Simulation summary

Compound; Symmetry; Case; Method; Remark; Ionization potential (IP) [eV]
SrCoRuO₆; #149; (10-11)-oriented surface, terminated by 2 O over Co, from the bulk band edges; r2SCAN+U; -; 6.44
double perovskite Ba₂ScNbO₆; -; (110)-oriented surface, terminated by half a plane of O over half a plane of O and Ba₂ScNbO₂, from the bulk band edges; hybrid DFT (HSE06); -; 7.11
BaAuSeF; #67; (110)-oriented surface, terminated by half a plane of Au over BaSeF, from the bulk band edges; hybrid DFT (HSE06); -; 4.56
SrAlO(BO₃); #56; (110)-oriented surface, terminated by O over O and Al, from the bulk band edges; hybrid DFT (HSE06); -; 8.26
Sr₂Cu₂S₃; #12; (20-1)-oriented surface, terminated by Cu over S, from the bulk band edges; hybrid DFT (HSE06); -; 4.87
AgInSeS; #24; (110)-oriented surface, terminated by S over AgIn, from the bulk band edges; hybrid DFT (HSE06); -; 6.20
ordered GaAs₀.₈₇₅P₀.₁₂₅; #216; (110)-oriented surface, terminated by Ga₄As₄ over Ga₄As₃P, from the bulk band edges; hybrid DFT (HSE06); -; 5.33
CdGeN₂ (cadmium germanium nitride); #122; (110)-oriented surface, terminated by N over CdGe, from the bulk band edges; DFT (r2SCAN); -; 5.95
Ba₃Al₂S₆; #15; (001)-oriented surface, terminated by Ba over S, from the bulk band edges; r2SCAN+rVV10; -; 5.28
Ag₂F₅; #2; (001)-oriented surface, terminated by F over F and F, from the bulk band edges; DFT (r2SCAN); -; 9.07
DyZnPO; #166; (10-11)-oriented surface, terminated by Zn over P and O, from the bulk band edges; DFT (r2SCAN); 4f levels left out; 3.89
La₅Si₃O₁₃; #176; (10-10)-oriented surface, terminated by 2 O over SiO, from the bulk band edges; hybrid DFT (HSE06); -; 3.77
CeHf₃O₈; #2; (102)-oriented surface, terminated by CeHfO₆ over 2 Hf, from the bulk band edges; DFT (r2SCAN); -; 6.16
Ag2Cr2GeS6; C2/m; (010) surface, ending in GeS2 over AgCr, from the bulk band edges; DFT (r2SCAN); -; 6.61
Mg₃VO₄; #65; (241)-oriented surface, terminated by Mg₃VO₄ over Mg₃VO₄, from the bulk band edges; r2SCAN+U; -; 3.82
La2AgBiS5; Pnma; (001) surface, ending in Ag over S, from the bulk band edges; DFT (r2SCAN); -; 5.23
Cu(BF₄)₂ (copper(II) tetrafluoroborate); #12; (010)-oriented surface, terminated by 2 F over CuB₂F₄, from the bulk band edges; r2SCAN+rVV10; -; 8.56
double perovskite La₂CoFeO₆; #148; (11-20)-oriented surface, terminated by 2 O over O, from the bulk band edges; hybrid DFT (HSE06); -; 6.66
Dy₃GaS₆; #36; (110)-oriented surface, terminated by S over Dy, S and S, from the bulk band edges; hybrid DFT (HSE06); 4f levels left out; 6.42
Ag₂BeSiS₄; #82; (001)-oriented surface, terminated by half a plane of AgBe over 2 S, from the bulk band edges; hybrid DFT (HSE06); -; 6.93
La₃Au₃Bi₄; #220; (100)-oriented surface, terminated by LaAu over 2 Bi, from the bulk band edges; hybrid DFT (HSE06); -; 4.17
CuBe₂GaS₄; #121; (110)-oriented surface, terminated by Be₂S₂ over CuGaS₂, from the bulk band edges; DFT (r2SCAN); -; 5.86
LaAlH₆; #166; (10-10)-oriented surface, terminated by H over 2 H and LaAl, from the bulk band edges; hybrid DFT (HSE06); -; 6.43
Zr₂Pt₂GaBi; #122; (001)-oriented surface, terminated by 2 Pt over Zr₂GaBi, from the bulk band edges; hybrid DFT (HSE06); -; 4.94